Calculated properties

formula & space group & case & method & remark & result \\
\hline
bare (100)-oriented TiN surface & - & one impact of a neutral 50 eV Ar atom, incident at 30° from the normal, on a line that passes 0.06 Å from N at the top and 1.98 Å from Ti 0.2 Å below the top, slab at 0 K, at the moment of the greatest force on the projectile & RPBE on r²SCAN geometries & not checked against measurements; one trajectory, not a mean & E_pot relative to the resting slab plus the isolated projectile 19.01 eV \\
Ru-site Li in amorphous Ru37Ta37N26 & - & unweighted average over sites & PBEsol on r²SCAN geometries & not checked against measurements; a learned potential made the glass; only 2 sites gave a value & substitutional defect formation energy (bulk Li and bulk Ru reservoirs) 0.58 eV \\
ZnO & - & antimony substituting for zinc, charge state +2, 1 unpaired electron, free-carrier scattering neglected, defect concentration 1 × 10²⁰ cm⁻³ & r²SCAN + T-matrix and Boltzmann transport & this method missed its lab check on dopants that give free carriers; the defect's scattering is probably a little low; leaves out scattering by the defect's spin or reorientation & mean phonon-defect scattering rate at 1.5 THz (force-constant perturbation only) 310 ns⁻¹; mean phonon-defect scattering rate at 2 THz (force-constant perturbation only) 110 ns⁻¹; mean phonon-defect scattering rate at 3 THz (force-constant perturbation only) 69 ns⁻¹; mean phonon-defect scattering rate at 4 THz (force-constant perturbation only) 59 ns⁻¹ \\
adsorbate-free Ir(111) & - & band of the Ir-O stretch of O bonded to Ir and Mo (2 modes per cell) at the reacting site before the step MoO2Cl* → MoO2* + Cl* (earlier: MoO2Cl2 dissociates at its bond to Cl), simulation cell of 1.0 nm² & rev-vdW-DF2 & - & average interatomic distance in the bonds that stretch 2.135 Å \\
dissociation of adsorbed SiH2Cl2 into adsorbed SiHCl2 and H on Ni/Si-terminated NiSi(111) with 6.9 preadsorbed Cl atoms per nm² & - & A = 1.16 nm² & RPBE//rev-vdW-DF2 & - & transition-state energy relative to the gas-phase reactant 1.62 eV \\
AlN & - & zinc-hydrogen pair (Zn_Al–H_i), charge +1, spin 1/2, about Cs symmetry, nucleus: N with 4 Al at 1.89 to 1.91 Å, 2.98 Å from the atom with the most spin, mean of 2 alike & DD-PBE0 on HSE06 geometries & - & isotropic part of the nitrogen-14 hyperfine tensor 1.61 MHz; axial part b of the ¹⁴N hyperfine interaction (A∥ = a_iso + 2b) 2.70 MHz; e²Qq/h (¹⁴N) 0.36 MHz; integrated spin magnetization in the atom's Voronoi volume 0.048 electrons \\
rock salt Al0.67Sc0.33N with Hf on 8.33% of the cation sites and C on 8.33% of the anion sites & - & stress-free, one quasi-random Al28Sc16Hf4C4N44 cell & DFT-PBEsol & the same calculation in r2SCAN+rVV10 missed its lab check & energy referenced to the wurtzite polymorph 7.9 meV per formula unit \\
Au & Fm-3m & aluminum diffusing by the vacancy mechanism, on the Au sublattice, in a pair with one Au vacancy & PBEsol on r²SCAN geometries & the same calculation in r2SCAN missed its lab check on differences between solutes & activation energy of diffusion with equilibrium vacancies 1.10 eV; activation energy of diffusion at a fixed vacancy concentration 0.45 eV \\
thermal ALD of CoSi2 on Co/Si-terminated CoSi2(110) from Co(tmeda)Cl2, then SiCl4, then H2 & - & doses: 10 Pa for 2 s then 100 Pa for 10 s then 100 Pa for 10 s, with 5 s purges, tmeda: tetramethylethylenediamine & a mean-field microkinetic model on RPBE//rev-vdW-DF2 (worse than guessing on published processes) & this model missed its lab check; growth from the precursor alone may be false; the model has no sink for the precursor's carbon, so any that stays limits growth; no growth of CoSi2; that may be false, as this functional puts deposition too far uphill & net Co loading per cycle at T = 100 °C 0.00 atoms/nm²; net Si loading per cycle at T = 100 °C 0.00 atoms/nm²; net Co loading per cycle at T = 200 °C 0.00 atoms/nm²; net Si loading per cycle at T = 200 °C 0.00 atoms/nm²; net Co loading per cycle at T = 300 °C 0.00 atoms/nm²; net Si loading per cycle at T = 300 °C 0.00 atoms/nm² \\
AlH(CH3)2(a) → Al(CH3)2(a) + H(a) on Al-terminated Al3Ta(110) predosed to a coverage of 8.6 Cl atoms/nm² & - & A = 1.4 nm² & harmonic transition-state theory on r²SCAN+rVV10//rev-vdW-DF2 & the same calculation in rev-vdW-DF2 missed its lab check on clean surfaces' barriers; the surface itself rearranges; the layer rearranges into a lower form than its reference; the layer has a lower arrangement that the search missed; counts from the reactant's rearranged layer; may include a further rebuilding of the surface; the barrier may be too low, as DFT didn't follow the whole path & log10 k_f(200 °C) in s⁻¹ 12.4; log10 k_f(300 °C) in s⁻¹ 12.6; log10 k_f(400 °C) in s⁻¹ 12.7 \\
α-cristobalite SiO2(101) with 4.9 single silanols per nm² & - & band of the Si-O stretch of OH bonded to Si (mixed with the bend of OH bonded to Si; motion of the slab's own bonds; 5 modes per cell) at the reacting site before the step O-SiMe3* + HfCl4 → O-HfCl3* + SiMe3Cl (earlier: SiMe3(NMe2) binds at O-H and loses NMe2 as HNMe2), 1.6 nm² cell & r²SCAN+rVV10 & such values missed their lab check in r2SCAN+rVV10 & intensity-weighted mean harmonic frequency 920 1/cm; vibrational wavenumber in the harmonic approximation with hydrogen exchanged for deuterium 902 1/cm \\
an As vacancy near the interface of Al2O3 on As-terminated In0.5Ga0.5As(001) & - & 3.8 Å into the In0.5Ga0.5As from interface 1, the upper As-terminated (001) face of In0.5Ga0.5As against Al2O3, at a site bonded to 2 Ga + 2 In & DFT-HSE06 & one site in one model; one charge is only metastable; the defect moves or rebonds away from this site; includes a wider rearrangement of the stack; not converged with the cell's size; this method missed its lab check; includes rebonding & mass-weighted displacement ΔQ between charge states -1 and -3 39.9 amu^½ Å \\
F–Si(100)(2×1) with one Si–F bond per dimer atom & - & F atom (in F4S, which has no bond to the surface; bonded to S; F-S 1.55 Å; one of 2 alike) of reacted SF6 (split into F4S (with no bond to the surface) and 2 × F (on Si)), areal coverage of 0.85 per square nanometer & r²SCAN ΔSCF on r²SCAN+rVV10 geometries & not checked against measurements; other products may be lower & ΔBE_initial(F 1s) vs. F bonded to S in SF6(g) 1.21 eV \\
AlNi & Pm-3m & scandium diffusing by the vacancy mechanism, substitutional on the Al site, paired with an Al vacancy, chemical potentials limited by the elemental phases or spontaneous vacancy formation, competing compounds neglected & RPBE on r²SCAN geometries & the same calculation in r2SCAN missed its lab check; an upper bound; diffusion in real samples may be far faster & diffusion activation energy at the equilibrium vacancy concentration under Ni-rich conditions 2.36 eV; diffusion activation energy at the equilibrium vacancy concentration under Al-rich conditions 3.40 eV \\
solid Ti2(thd)2(OiPr)6 & - & molecular crystal, space group P-1, Z = 1 per primitive cell, hypothetical packing taken from the Hf analogue, ordered model of a disordered crystal & r²SCAN-D4//rev-vdW-DF2 & the same calculation in rev-vdW-DF2 missed its lab check on differences between like compounds; melting and decomposition are ignored; this method overstates metal-organics' vapor pressures, on average over tenfold; a very soft mode may overstate the entropy and pressure & log10 vapour pressure (Pa) at 25 °C -4.4; log10 vapour pressure (Pa) at 125 °C 2.1; log10 vapour pressure (Pa) at 175 °C 4.2; log10 vapour pressure (Pa) at 225 °C 5.9; sublimation point at 1 Torr 399 K \\
RuO4 adsorbed on Al-terminated RuAl(100) precovered with 16.7 H per nm² & - & 1.07 nm² cell & RPBE//rev-vdW-DF2 & the same calculation in rev-vdW-DF2 missed its lab check on clean surfaces; the surface itself rearranges; the layer rearranges into a higher form than its reference, and a lower one may exist & adsorption energy ΔE_ads (exothermic negative) -5.32 eV; change in adsorption energy relative to the clean surface (positive = weaker binding) 0.91 eV \\